Simulation summary

- TiPdAgAl (F-43m): DFT (r2SCAN) colour CIELAB (L*) 71, colour CIELAB (a*) 4, colour CIELAB (b*) -1, colour CIELAB (C*) 4
- Gd5Sn3O (I4/mcm): DFT (r2SCAN) log moment slope with log volume 0.01, hydrostatic bulk modulus 67.3 GPa
- BaRhZnIn (R3m): DFT (r2SCAN) quadrupole coupling size (In) 9.90 MHz, highest NQR line (In) 1.65 MHz
- CuAg7Zn4 (P-1): DFT (r2SCAN) electrons per atom (filled shells, Cu 3d) 9.8, band centre from the Fermi level (filled shells, Cu 3d) -2.75 eV, electrons per atom (filled shells, Ag 4d) 9.9, band centre from the Fermi level (filled shells, Ag 4d) -5.13 eV, electrons per atom (filled shells, Zn 3d) 10, band centre from the Fermi level (filled shells, Zn 3d) -7.74 eV